Computed values

Q: What does LAK on r2SCAN geometries give for an O atom (bonded to 2 Ga and 1 Zn; 3.02 Å from the defect) at interstitial H (charge +1; as a hydroxyl; nearest metals Ga at 2.4 Å, Ga at 2.5 Å, Zn at 2.5 Å, Ga at 2.6 Å and Ga at 3.4 Å) in gallium zinc oxide (amorphous, 2 Ga per 1 Zn) (remark: such values missed their lab check; a learned potential made the glass; includes a lasting rearrangement of the glass)?
A: The ¹⁷O NMR quadrupolar coupling parameter C_Q is 4.18 MHz.

Task: estimate the LAK on r2SCAN geometries result for an O atom (bonded to 4 In; 2.78 Å from the defect) (the lower in coupling of 2 such) at an O vacancy (charge 0; the missing O was bonded to 4 In; nearest metals In at 1.8 Å, In at 1.9 Å, In at 1.9 Å, In at 3.6 Å and In at 3.7 Å) in amorphous 5:1:3 indium-gallium-zinc oxide (remark: such values missed their lab check; a learned potential made the glass).
Answer: ¹⁷O NMR quadrupolar coupling parameter C_Q -2.47 MHz

Task: estimate the LAK on r2SCAN geometries result for an O atom (neighbours Ga at 1.84 Å (which has 4 O), In at 2.19 Å (5 O), In at 2.44 Å (5 O), In at 2.44 Å (6 O); 2.33 Å from the defect) at an O vacancy (charge 0; the missing O was bonded to 2 In and 2 Ga; nearest metals Ga at 1.6 Å, In at 2.1 Å, Ga at 2.2 Å, In at 2.4 Å and Ga at 3.4 Å) in amorphous In-Ga oxide (In:Ga = 2:1) (remark: such values missed their lab check; a learned potential made the glass; the structure isn't a minimum in HSE06; the sign means little, as η is near 1).
Answer: ¹⁷O NMR quadrupolar coupling parameter C_Q -2.58 MHz and asymmetry parameter of the nuclear quadrupole interaction 0.98

Q: What does LAK on r2SCAN geometries give for an O atom (bonded to 2 In and 1 Ga; 2.58 Å from the defect) at interstitial H (charge +1; as a hydroxyl; nearest metals In at 2.6 Å, In at 2.7 Å, In at 2.7 Å, Ga at 2.8 Å and In at 3.0 Å) in amorphous 3:2:1 indium-gallium-zinc oxide (remark: such values missed their lab check; a learned potential made the glass)?
A: The ¹⁷O NMR quadrupolar coupling parameter C_Q is 3.06 MHz.

Task: estimate the LAK on r2SCAN geometries result for an O atom (bonded to 1 In and 2 Ga; 3.61 Å from the defect) at an O vacancy (charge 0; the missing O was bonded to 3 Ga; nearest metals Ga at 1.9 Å, Ga at 2.2 Å, Ga at 2.4 Å, Ga at 2.6 Å and Ga at 3.9 Å) in indium gallium oxide (amorphous, 1 In per 5 Ga) (remark: such values missed their lab check; a learned potential made the glass).
Answer: ¹⁷O NMR quadrupolar coupling parameter C_Q 4.03 MHz

Q: What does HSE06 on r2SCAN geometries give for an O atom (bonded to 4 Zn; 3.90 Å from the defect) at interstitial H (charge +1; as a hydroxyl; nearest metals Zn at 2.4 Å, Zn at 2.4 Å, Zn at 2.6 Å, Zn at 2.6 Å and In at 2.7 Å) in indium zinc oxide (amorphous, 1 In per 5 Zn) (remark: such values missed their lab check; a learned potential made the glass)?
A: The ¹⁷O NMR quadrupolar coupling parameter C_Q is -1.08 MHz.

Q: What does HSE06 on r2SCAN geometries give for an O atom (bonded to 2 Ga and 1 Zn; 3.07 Å from the defect) at an O vacancy with one H 2.1 Å away (charge -1; as H on metal; the missing O was bonded to 3 Ga; the metals nearest to the vacant site are Ga at 1.5 Å, Ga at 1.7 Å, Ga at 2.5 Å, Ga at 3.5 Å and Zn at 3.5 Å) in gallium zinc oxide (amorphous, 5 Ga per 1 Zn) (remark: such values missed their lab check; a learned potential made the glass; metals trap two of the electrons)?
A: The ¹⁷O NMR quadrupolar coupling parameter C_Q is 5.15 MHz.

Task: estimate the r²SCAN result for an O atom (bonded to 3 In; 3.77 Å from the defect) at an O vacancy holding one H (charge -1; as H on metal; the missing O was bonded to 3 In and 1 Ga; nearest metals In at 2.1 Å, In at 2.2 Å, Ga at 2.5 Å, In at 2.7 Å and In at 3.6 Å) in amorphous In-Ga oxide (In:Ga = 3:1) (remark: such values missed their lab check; a learned potential made the glass; it may ionize in a larger cell; metals trap two of the electrons, and in HSE06 such forms are almost never as stable as charge +1).
Answer: ¹⁷O NMR quadrupolar coupling parameter C_Q 4.03 MHz and asymmetry parameter of the nuclear quadrupole interaction 0.79

Q: What does r²SCAN give for an O atom (bonded to 1 In and 2 Ga; 3.27 Å from the defect) at an O vacancy holding one H (charge +1; as H on metal; the missing O was bonded to 3 Ga; nearest metals Ga at 1.7 Å, Ga at 2.0 Å, Ga at 2.3 Å, Ga at 3.3 Å and In at 3.5 Å) in amorphous In-Ga oxide (In:Ga = 1:1) (remark: such values missed their lab check; a learned potential made the glass)?
A: The ¹⁷O NMR quadrupolar coupling parameter C_Q is 5.60 MHz and the asymmetry parameter of the nuclear quadrupole interaction is 0.56.

Q: What does HSE06 on r2SCAN geometries give for an O atom (bonded to 1 In and 3 Zn; 2.62 Å from the defect) at an O vacancy (charge 0; the missing O was bonded to 1 In and 3 Zn; nearest metals Zn at 1.5 Å, Zn at 1.7 Å, Zn at 1.8 Å, In at 2.8 Å and In at 2.9 Å) in indium zinc oxide (amorphous, 1 In per 2 Zn) (remark: such values missed their lab check; a learned potential made the glass)?
A: The ¹⁷O NMR quadrupolar coupling parameter C_Q is 3.32 MHz.

Q: What does r²SCAN give for an O atom (bonded to 3 Ga; to 1 In, 2 Ga and 1 Zn without the defect; 3.70 Å from the defect) at an O vacancy (charge +2; the missing O was bonded to 1 In, 1 Ga and 1 Zn; nearest metals Ga at 2.0 Å, Zn at 2.3 Å, In at 2.8 Å, Ga at 3.1 Å and Zn at 3.1 Å) in amorphous 1:4:1 indium-gallium-zinc oxide (remark: such values missed their lab check; a learned potential made the glass; includes a lasting rearrangement of the glass)?
A: The ¹⁷O NMR quadrupolar coupling parameter C_Q is 4.16 MHz and the asymmetry parameter of the nuclear quadrupole interaction is 0.51.

Q: What does HSE06 on r2SCAN geometries give for an O atom (bonded to 2 In and 1 Zn; 3.66 Å from the defect) at an O vacancy holding one H (charge -1; as H on metal; the missing O was bonded to 3 In and 1 Zn; nearest metals In at 2.0 Å, Zn at 2.2 Å, In at 2.3 Å, In at 2.3 Å and Ga at 3.0 Å) in amorphous 3:1:1 indium-gallium-zinc oxide (remark: such values missed their lab check; a learned potential made the glass; it may ionize in a larger cell; metals trap two of the electrons, and in HSE06 such forms are almost never as stable as charge +1; includes a lasting rearrangement of the glass)?
A: The ¹⁷O NMR quadrupolar coupling parameter C_Q is 6.25 MHz.

Q: What does LAK on r2SCAN geometries give for an O atom (bonded to 2 In and 2 Zn; 2.58 Å from the defect) at an O vacancy holding one H (charge -1; as H on metal; the missing O was bonded to 3 In and 1 Zn; nearest metals In at 1.8 Å, In at 2.1 Å, Zn at 2.2 Å, In at 2.3 Å and Ga at 3.2 Å) in amorphous 2:1:1 indium-gallium-zinc oxide (remark: such values missed their lab check; a learned potential made the glass; it may ionize in a larger cell; metals trap two of the electrons, and in HSE06 such forms are almost never as stable as charge +1)?
A: The ¹⁷O NMR quadrupolar coupling parameter C_Q is -2.56 MHz.

Task: estimate the r²SCAN result for an O atom (neighbours Ga at 1.84 Å (which has 4 O), In at 2.16 Å (4 O), In at 2.19 Å (6 O), In at 2.44 Å (6 O); 2.66 Å from the defect) at an O vacancy (charge +2; the missing O was bonded to 2 In, 1 Ga and 1 Zn; nearest metals Zn at 2.3 Å, Ga at 2.3 Å, In at 2.4 Å, In at 2.4 Å and Zn at 3.7 Å) in amorphous InGaZnO4 (cooled at 3 K/ps) (remark: such values missed their lab check; a learned potential made the glass).
Answer: ¹⁷O NMR quadrupolar coupling parameter C_Q -3.09 MHz and asymmetry parameter of the nuclear quadrupole interaction 0.15

Q: What does HSE06 on r2SCAN geometries give for an O atom (bonded to 4 In at 2.10 to 2.28 Å) in amorphous In-Zn oxide (In:Zn = 5:1) (defect-free, quenched sample 6) (remark: such values missed their lab check; a learned potential made the glass)?
A: The ¹⁷O NMR quadrupolar coupling parameter C_Q is 4.07 MHz.

Q: What does HSE06 on r2SCAN geometries give for an O atom (bonded to 2 In and 1 Ga; to 3 In and 1 Ga without the defect; 3.42 Å from the defect) at interstitial H (charge -1; as a hydroxyl; nearest metals Zn at 2.4 Å, Ga at 2.6 Å, In at 2.7 Å, In at 2.8 Å and Ga at 3.0 Å) in amorphous 2:3:1 indium-gallium-zinc oxide (remark: such values missed their lab check; a learned potential made the glass; it may ionize in a larger cell; metals trap two of the electrons, and in HSE06 such forms are almost never as stable as charge +1)?
A: The ¹⁷O NMR quadrupolar coupling parameter C_Q is 3.34 MHz.

Q: What does HSE06 on r2SCAN geometries give for an O atom (bonded to 1 Ga and 2 Zn; 3.08 Å from the defect) at an O vacancy (charge +2; the missing O was bonded to 3 Zn; nearest metals Zn at 1.8 Å, Zn at 1.9 Å, Ga at 3.0 Å, Ga at 3.1 Å and Ga at 3.2 Å) in gallium zinc oxide (amorphous, 1 Ga per 2 Zn) (remark: such values missed their lab check; a learned potential made the glass; includes a lasting rearrangement of the glass)?
A: The ¹⁷O NMR quadrupolar coupling parameter C_Q is 4.23 MHz.

Q: What does HSE06 on r2SCAN geometries give for an O atom (bonded to 1 Ga and 3 Zn; to 1 Ga and 2 Zn without the defect; 3.06 Å from the defect) at an O vacancy holding two H (charge 0; as two H on metals; the missing O was bonded to 2 Ga and 1 Zn; nearest metals Ga at 1.7 Å, Ga at 2.9 Å, Ga at 3.1 Å, Zn at 3.6 Å and Ga at 3.7 Å) in amorphous Ga-Zn oxide (Ga:Zn = 1:1) (remark: such values missed their lab check; a learned potential made the glass; includes a lasting rearrangement of the glass; the sign means little, as η is near 1)?
A: The ¹⁷O NMR quadrupolar coupling parameter C_Q is 2.37 MHz.

Q: What does r²SCAN give for an O atom (bonded to 2 In, 1 Ga and 1 Zn at 1.89 to 2.27 Å) in amorphous In-Ga-Zn oxide (In:Ga:Zn = 1:2:1) (defect-free, quenched sample 6) (remark: such values missed their lab check; a learned potential made the glass)?
A: The ¹⁷O NMR quadrupolar coupling parameter C_Q is 1.48 MHz and the asymmetry parameter of the nuclear quadrupole interaction is 0.71.

Task: estimate the r²SCAN result for an O atom (bonded to 1 Ga and 2 Zn at 1.80 to 1.95 Å) in amorphous In-Ga-Zn oxide (In:Ga:Zn = 2:1:2) (defect-free, quenched sample 6) (remark: such values missed their lab check; a learned potential made the glass; the sign means little, as η is near 1).
Answer: ¹⁷O NMR quadrupolar coupling parameter C_Q 3.68 MHz and asymmetry parameter of the nuclear quadrupole interaction 0.99

Q: What does r²SCAN give for an O atom (bonded to 3 In; 3.76 Å from the defect) at interstitial H (charge -1; as H on metal; nearest metals In at 1.9 Å, In at 2.1 Å, In at 2.9 Å, In at 3.3 Å and In at 3.4 Å) in a-In$_2$O$_3$ (remark: such values missed their lab check; a learned potential made the glass; usually not the lowest form at this charge)?
A: The ¹⁷O NMR quadrupolar coupling parameter C_Q is 4.90 MHz and the asymmetry parameter of the nuclear quadrupole interaction is 0.58.

Q: What does r²SCAN give for an O atom (bonded to 2 In and 1 Zn at 1.97 to 2.04 Å) in indium zinc oxide (amorphous, 2 In per 1 Zn) (defect-free, quenched sample 3) (remark: such values missed their lab check; a learned potential made the glass)?
A: The ¹⁷O NMR quadrupolar coupling parameter C_Q is -2.56 MHz and the asymmetry parameter of the nuclear quadrupole interaction is 0.61.

Q: What does HSE06 on r2SCAN geometries give for an O atom (bonded to 3 Ga; 2.45 Å from the defect) (the lower in coupling of 2 such) at an O vacancy holding one H (charge -1; as H on metal; the missing O was bonded to 3 Ga; nearest metals Ga at 1.7 Å, Ga at 1.9 Å, Ga at 2.1 Å, Ga at 3.1 Å and Ga at 3.3 Å) in a-Ga$_2$O$_3$ (remark: such values missed their lab check; a learned potential made the glass; metals trap two of the electrons; includes a lasting rearrangement of the glass)?
A: The ¹⁷O NMR quadrupolar coupling parameter C_Q is 5.41 MHz.

Q: What does HSE06 on r2SCAN geometries give for an O atom (bonded to 1 In, 1 Ga and 2 Zn at 1.87 to 2.14 Å) (the higher in coupling of 2 such) in amorphous 1:1:4 indium-gallium-zinc oxide (defect-free, quenched sample 5) (remark: such values missed their lab check; a learned potential made the glass)?
A: The ¹⁷O NMR quadrupolar coupling parameter C_Q is 3.11 MHz.